Br2Cl6I3Sb in No. 2, P = 4.5 GPa | rVV10 | lowest Γ-point phonon frequency excluding acoustic modes (imaginary reported as negative) 56.31 cm-1
TaTi2W3 in P4/mmm | HSE06 | lowest Γ-point phonon frequency excluding acoustic modes (imaginary reported as negative) 58.78 cm-1
γ-Ge3N4 in No. 227 | LDA | lowest Γ-point phonon frequency excluding acoustic modes (imaginary reported as negative) 156.4 cm-1
N3OS2Sc6 in No. 12 | SevenNet-l3i5 (machine-learned potential) | lowest Γ-point phonon frequency excluding acoustic modes (imaginary reported as negative) 109.8 cm-1
Pt5S3Se5Te2 in P3m1, at 6 GPa | r2SCAN+D3(BJ) | lowest Γ-point phonon frequency excluding acoustic modes (imaginary reported as negative) 32.26 cm-1
AlAs3Ga3P in No. 38, (001)-plane biaxial strain: +1.5% | GFN1-xTB (tight binding) | lowest Γ-point phonon frequency excluding acoustic modes (imaginary reported as negative) 50.13 cm-1
AlMnPb in No. 107 | r2SCAN (remark: doubtful: it relaxed to a cell whose proportions differ from the given one's by over 8%) | lowest Γ-point phonon frequency excluding acoustic modes (imaginary reported as negative) 53.04 cm-1
MoPtTe4 in No. 164 | rVV10 | lowest Γ-point phonon frequency excluding acoustic modes (imaginary reported as negative) 28.44 cm-1
HfPt2S10Ta2 in No. 12, (100)-plane biaxial strain: -1.5% | r2SCAN+D3(BJ) | lowest Γ-point phonon frequency excluding acoustic modes (imaginary reported as negative) 48.45 cm-1
In3Mg in No. 139 | PET-OMAD-S (machine-learned potential) | lowest Γ-point phonon frequency excluding acoustic modes (imaginary reported as negative) 68.41 cm-1
C3TaV2 in No. 187 | SevenNet-l3i5 (machine-learned potential) | lowest Γ-point phonon frequency excluding acoustic modes (imaginary reported as negative) 68.36 cm-1
Ag3HfTi2 in No. 123, in the HfTi2Zn3 lattice | r2SCAN | lowest Γ-point phonon frequency excluding acoustic modes (imaginary reported as negative) 93.90 cm-1
CaInLiZr in No. 216 | HSE12s+SOC | lowest Γ-point phonon frequency excluding acoustic modes (imaginary reported as negative) 126.9 cm-1
MoNZr in No. 129, P = 4 GPa | PBEsol | lowest Γ-point phonon frequency excluding acoustic modes (imaginary reported as negative) 137.4 cm-1
HfFe5 in F-43m, at 7.5 GPa | HSE06 | lowest Γ-point phonon frequency excluding acoustic modes (imaginary reported as negative) 167.4 cm-1
In3AlPAs3 in R3m | r2SCAN | lowest Γ-point phonon frequency excluding acoustic modes (imaginary reported as negative) 38.86 cm-1
Nb3Ni2 in I4/mmm, on the lattice of Nb3Pd2 | HSE06 | lowest Γ-point phonon frequency excluding acoustic modes (imaginary reported as negative) 86.66 cm-1
AuMoRu in No. 107 | r2SCAN | lowest Γ-point phonon frequency excluding acoustic modes (imaginary reported as negative) 97.16 cm-1
MgPbSSe in No. 187 | r2SCAN+rVV10 | lowest Γ-point phonon frequency excluding acoustic modes (imaginary reported as negative) 36.42 cm-1
NiAs-type ScTe | LDA | lowest Γ-point phonon frequency excluding acoustic modes (imaginary reported as negative) 124.3 cm-1
AsN6Sb in No. 146, uniaxial strain ∥ [11-20]: +1.5%, transverse dimensions constant | r2SCAN | lowest Γ-point phonon frequency excluding acoustic modes (imaginary reported as negative) 127.2 cm-1
CdS3TeZn3 in No. 8, -1.5% [100] uniaxial strain | HSE06 | lowest Γ-point phonon frequency excluding acoustic modes (imaginary reported as negative) 34.62 cm-1
Ti4O in Pm-3m | PBEsol | lowest Γ-point phonon frequency excluding acoustic modes (imaginary reported as negative) 207.4 cm-1 | electron-phonon mass enhancement parameter λ 0.401 | electron MFP at 300 K 4.274 nm
Sb4GaPAs4 in R3m, on the lattice of In4GaPAs4 | PBEsol | lowest Γ-point phonon frequency excluding acoustic modes (imaginary reported as negative) -35.02 cm-1